[r2SCAN] ScAlN2 in Cm, on the lattice of ScGaN2 (remark: without LO-TO splitting): highest zone-center phonon = 710 cm⁻¹
[HSE06+D3] Li2TeI4Br2 in C2: theoretical band gap = 2.50 eV
[HSE06] Be4Zn4S5Se3 in R3m: theoretical smallest direct gap = 3.260 eV
[BLYP] Al2ZnSiO6 in R3: volume = 9.2 Å³ per atom